DFT results

crystal; symmetry; method; result; experiment
ZrSnSe4; P-3m1; DFT (r2SCAN); formation enthalpy -1.0 eV per atom; -
Pd4Si; I4/m; DFT (r2SCAN); "density ρ 10.31 g cm⁻³; energy relative to competing phases 148 meV/atom; cohesive energy (E_coh) 4.56 eV per atom; density of states at the Fermi level 0.49 per eV per atom"; Pd4Si (amorphous): density = 10.25 g/cm³
(001)-oriented ZrMoN surface; P4/nmm; DFT (r2SCAN); surface formation energy 1.5 J m⁻²; -
RbScO2; P6_3/mmc; G0W0 with spin-orbit coupling; calculated band-gap energy 6.0 eV; -
La4GeS3; I4/mmm; DFT (r2SCAN); "density ρ 5.58 g cm⁻³; energy relative to competing phases -6 meV/atom; cohesive energy (E_coh) 5.68 eV per atom; density of states at the Fermi level 0.38 per eV per atom"; -
(10-11)-oriented ScTaN2 surface; P6_3/mmc; DFT (r2SCAN); surface formation energy 2.7 J m⁻²; -
Sc3MgN; Pm-3m; DFT (r2SCAN); volume 18 A^3/atom; -
LiV3O6; R3; hybrid DFT (HSE06); calculated band-gap energy 1.2 eV; -
AgCuZnSiTe4; I-4; hybrid DFT (HSE06); "highest Γ-point phonon frequency without LO–TO splitting (HSE06) 357 cm-1; HSE06 IIR of the most intense line 397 km/mol per formula unit; total IR intensity per unit volume (HSE06) 4.63 km/mol per Å³; strongest IR line intensity normalized to the sum of all IR intensities, calculated with HSE06 38 %; position of the strongest IR peak (HSE06) 346 cm-1"; -
ordered SnTe0.25S0.75; Pm; strained cells' levels (r²SCAN, without spin-orbit coupling); deformation potential E_def of the valence band 3.7 eV; -
(10-11)-oriented BaRu2O6 surface; P-31m; DFT (r2SCAN); IP 5.4 eV; -
Bi2OSe2; P4/nmm; full matrix elements in PBEsol, on HSE06's bands; electron mobility calculated with full electron–phonon matrix elements 350 cm²/Vs; -